Simulation summary

crystal; symmetry; case; method; remark; result; measured
Al5Sb4Bi; R3m, No. 160; -; HSE06; -; calculated band gap 1.59 eV; -
Sn3GeSi2N8; Pm; -; PET-MAD-S 1.6 (machine-learned potential); -; K_0 147 GPa; -
CaIr2As2; I4/mmm, No. 139; -; PBEsol; -; volume 18.7 Å3/atom; -
InTe; Fm-3m; -; PBE+D3(BJ); -; "mean density of states in a window of roughly ±0.2 eV centred on E_F 0.463 states/eV per atom; mean carrier speed at the Fermi energy 9.960 10⁵ m/s"; -
Ta2NbSi6; C222, No. 21; biaxially strained by +2.4% in the (001) plane; PBE; -; "longest Nb–neighbour distance in the first coordination sphere 2.913 Å; strain component in the direction normal to (001) -0.776 %"; -
CdIn; R-3m, No. 166; -; LAK; doubtful: it includes the strain energy of another functional's geometry; formation energy 0.03 eV atom⁻¹; -
MnCoPd3Pt3; Pmm2, No. 25; lattice parameters set to MnCoPd3Ni3 values; PBEsol; -; net magnetic moment μ 0.90 μB per atom; -
LiNb2O5; Cmmm; +0.75% uniaxial strain along [010]; PBE; -; mean density of states in a window of roughly ±0.2 eV centred on E_F 0.214 states/eV per atom; -
CaBeO4; P2_1/c, No. 14; -; r2SCAN+D4; -; calculated band gap 2.84 eV; -
Pt3Cu; Pmmm; -; PBE; -; "mean density of states in a window of roughly ±0.2 eV centred on E_F 1.389 states/eV per atom; mean carrier speed at the Fermi energy 2.654 10⁵ m/s"; -
CsGeI2Br; Pmmm; -; PBEsol; -; calculated E_g^dir 1.677 eV; -
C15 HfW2; -; -; PBE; -; "lattice constant a 7.619 Å; density 16.41 g/cm^3; mean distance to the closest neighbouring atom 2.849 Å"; a = 7.594 Å (MgCu2 type), density = 17.03 g/cm³ (Cu2Mg type)
ZrPtS4; P2/m, No. 10; -1.5% strain applied along the [010] axis; PBE0@PBE; -; calculated band gap 1.89 eV; -
L21 Rh2CuSn; -; biaxially strained by +3.6% in the (001) plane, cell otherwise fixed; PBE; -; lowest Γ-point phonon frequency excluding acoustic modes (imaginary reported as negative) 122.5 cm-1; -
WMoN2; P-3m1; -1% biaxial strain in the (0001) plane; rSCAN; -; "mean density of states in a window of roughly ±0.2 eV centred on E_F 0.424 states/eV per atom; mean carrier speed at the Fermi energy 7.659 10⁵ m/s"; -
LiRh3; Imm2, No. 44; biaxially strained by -0.8% in the (100) plane; PET-MAD-S 1.6 (machine-learned potential); -; volume 13.1 Å3/atom; -